| formula | system | functional | remark | result |
|---|---|---|---|---|
| elementary step Ru(dmpd)2* → Ru(CH$_3$C(CH)CHC(CH$_2$)CH$_3$)(dmpd)* + H* on CO-precovered Ru(10$\bar{1}$5) (5.9 CO/nm²) | 1.69 nm² cell, dmpd: 2,4-dimethylpentadienyl | RPBE//rev-vdW-DF2 | any barrier to entering the layer is left out | E$_{TS}$ relative to the gas-phase reactant 1.43 eV |
| CH$_3$CH$_2$I* → C$_2$H$_5$* + I* on EtCp-precovered Rh(111) (1.9 EtCp/nm²) | surface cell area 1.57 nm² | r2SCAN+rVV10//rev-vdW-DF2 | the same calculation in rev-vdW-DF2 missed its lab check on clean surfaces' barriers; any barrier to entering the layer is left out; the slab's lower magnetic state isn't used | E$_{TS}$ relative to the gas-phase reactant -0.88 eV |
| reaction Mo(PhEt)2* → Mo(PhEt)* + PhEt* on Mo(110) precovered with 1.1 PhEt per nm² | 1.75 nm² cell, PhEt: ethylbenzene | rev-vdW-DF2 | this method missed its lab check on clean surfaces' barriers; any barrier to entering the layer is left out; only an estimate, as no saddle converged | E$_{TS}$ relative to the gas-phase reactant -0.71 eV |
| surface reaction Ir(CH$_2$CHCH$_2$)(CO)$_3$_ads → Ir(CH$_2$CCH$_2$)(CO)$_3$_ads + H_ads on Ir(111) with 5.6 × 10¹⁴ cm⁻² of preadsorbed NH | surface cell area 1.61 nm² | rev-vdW-DF2 | this method missed its lab check on clean surfaces' barriers; the layer has a lower arrangement that the search missed; the layer rearranges into a higher form than its reference, and a lower one may exist; the search may have missed a lower arrangement of the layer | E$_{TS}$ relative to the gas-phase reactant -2.51 eV; ΔE$_{TS}$ relative to the clean surface (gas-phase reference for both) 0.96 eV |